DFT results

According to HSE06, on r2SCAN's cells, SnGe3O8 [P3221] has a strain-induced shift in HSE06 Eg at 1% in-plane tension of 2.0 meV.